Simulation summary

rev-vdW-DF2 run on HCOOH* → HCO* + OH* on CO/Mo(110) (CO precoverage = 10.7 nm⁻²), surface cell area 1.12 nm² (remark: this method missed its lab check on clean surfaces' barriers; the barrier may be too high, as the path starts above the reactants' lowest state; any barrier to entering the layer is left out) finished: transition-state energy referenced to the vapour-phase reactant = 0.07 eV
rev-vdW-DF2 run on reaction HCOOH* → HCO* + OH* on Ru(0001) precovered with 1.9 chd per nm², 1.59 nm² cell, chd: 1,3-cyclohexadiene (remark: this method missed its lab check on clean surfaces' barriers; any barrier to entering the layer is left out) finished: transition-state energy referenced to the vapour-phase reactant = -0.54 eV
optB88-vdW//rev-vdW-DF2 run on the reaction O2* → 2 O* on Ir(111) precovered with 1.9 (Cp) per nm², 1.61 nm² cell (remark: the same calculation in rev-vdW-DF2 missed its lab check on clean surfaces' barriers; the layer has a lower arrangement that the search missed; any barrier to entering the layer is left out) finished: transition-state energy referenced to the vapour-phase reactant = -1.70 eV
RPBE//rev-vdW-DF2 run on reaction TiCpCl3* → TiCl3* + (Cp)* on Si-terminated C54-TiSi2(111) precovered with 13.9 H per nm², surface cell area 1.36 nm² (remark: the surface itself rearranges; may include a further rebuilding of the surface; the path may rise further; a lower path may have been missed; only an estimate, as no saddle converged) finished: transition-state energy referenced to the vapour-phase reactant = 2.57 eV
r2SCAN+rVV10//rev-vdW-DF2 run on SiH2I2* → SiHI2* + H* on the Si-terminated TaSi2(10-12) surface with 7.9 CH3/nm² preadsorbed, surface cell area 1.53 nm² (remark: the same calculation in rev-vdW-DF2 missed its lab check on clean surfaces' barriers; the layer has a lower arrangement that the search missed; the surface itself rearranges; the saddle is mainly another motion than the bond's breaking) finished: transition-state energy referenced to the vapour-phase reactant = 0.07 eV
rev-vdW-DF2 run on decomposition of HCOOH* into HCOO* and H* over Rh(111) with MeCp preadsorbed at 1.9 × 10¹⁴ cm⁻², surface cell area 1.57 nm² (remark: this method missed its lab check on clean surfaces' barriers; any barrier to entering the layer is left out) finished: transition-state energy referenced to the vapour-phase reactant = -0.45 eV
rev-vdW-DF2 run on decomposition of SiClI3* into SiI3* and Cl* over Ni/Si-terminated NiSi(010) (lattice constants ordered b < a < c) (remark: this method missed its lab check; it probably has a faster way to split; only an estimate, as no saddle converged; a reactant or product has no intact minimum) finished: transition-state energy referenced to the vapour-phase reactant = -1.54 eV
RPBE//rev-vdW-DF2 run on the reaction Si2Cl6* → SiCl2SiCl3* + Cl* on Si-terminated Mo3Si(110) precovered with 5.9 Br per nm², 1.35 nm² cell (remark: DFT didn't follow the whole path) finished: transition-state energy referenced to the vapour-phase reactant = 2.63 eV
rev-vdW-DF2 run on reaction Al(dmap)I2* → Al(dmap)I* + I* on Al/Ni-terminated NiAl(110), dmap: 1-dimethylamino-2-propoxide (remark: this method missed its lab check; the barrier may be too low, as DFT didn't follow the whole path) finished: transition-state energy referenced to the vapour-phase reactant = -1.70 eV
r2SCAN+rVV10//rev-vdW-DF2 run on Al(CH3)2Cl(ads) → Al(CH3)Cl(ads) + CH3(ads) on Al3Ti(110) (Al termination, I precoverage 6.4 nm⁻²), surface cell area 1.4 nm² (remark: the same calculation in rev-vdW-DF2 missed its lab check on clean surfaces' barriers; the layer has a lower arrangement that the search missed; the barrier may be too high, as the path starts above the reactants' lowest state; the surface itself rearranges; counts from the reactant's rearranged layer; the top may be too high, as its layer is in a higher form than the reactant's; DFT didn't follow the whole path) finished: transition-state energy referenced to the vapour-phase reactant = 1.30 eV
r2SCAN+rVV10//rev-vdW-DF2 run on reaction Si3H8* → SiH3SiHSiH3* + H* on Ni-terminated δ-Ni2Si(100) (axes b < a < c) precovered with 2.9 CH2CHCH2 per nm², surface cell area 1.05 nm² (remark: the same calculation in rev-vdW-DF2 missed its lab check on clean surfaces' barriers; the layer rearranges into a higher form than its reference, and a lower one may exist) finished: transition-state energy referenced to the vapour-phase reactant = -2.38 eV, TS energy shift, covered minus clean surface, gas-referenced = 1.04 eV
RPBE//rev-vdW-DF2 run on reaction SiCl4* → SiCl3* + Cl* on Si-terminated MnP-type RhSi(011) (axes b < a < c) precovered with 3.8 CH2CHCH2 per nm², surface cell area 1.58 nm² (remark: counts from the reactant's rearranged layer; the top may be too high, as its layer is in a higher form than the reactant's; the barrier may be too low, as DFT didn't follow the whole path) finished: transition-state energy referenced to the vapour-phase reactant = 3.05 eV
optB88-vdW//rev-vdW-DF2 run on SiH2I2* dissociation to SiH2I* and I* on the Co/Si-terminated CoSi(100) surface at a preadsorbed Co coverage of 20.5 nm⁻², surface cell area 1.17 nm² (remark: the same calculation in rev-vdW-DF2 missed its lab check on clean surfaces' barriers; further bonds break past the saddle) finished: transition-state energy referenced to the vapour-phase reactant = -1.37 eV
optB88-vdW//rev-vdW-DF2 run on reaction Al(dmap)(CH3)2* → Al(CH3)2* + dmap* on Ni(111), dmap: 1-dimethylamino-2-propoxide (remark: the same calculation in rev-vdW-DF2 missed its lab check; only an estimate, as no saddle converged; further bonds break past the saddle) finished: transition-state energy referenced to the vapour-phase reactant = -0.12 eV
RPBE//rev-vdW-DF2 run on elementary step SiH2I2* → SiHI2* + H* on the Si termination of NiSi2(111) at 8.7 nm⁻² Cl precoverage, surface cell area 1.15 nm² (remark: the surface itself rearranges; the layer rearranges into a higher form than its reference, and a lower one may exist) finished: transition-state energy referenced to the vapour-phase reactant = 3.48 eV, TS energy shift, covered minus clean surface, gas-referenced = 2.47 eV
RPBE//rev-vdW-DF2 run on reaction SiH3N(CH3)2* → SiH2N(CH3)2* + H* on Si-terminated tetragonal MoSi2(112) precovered with 3.6 (Cp) per nm², surface cell area 1.65 nm² (remark: the layer rearranges into a higher form than its reference, and a lower one may exist; the search may have missed a lower arrangement of the layer) finished: transition-state energy referenced to the vapour-phase reactant = 2.33 eV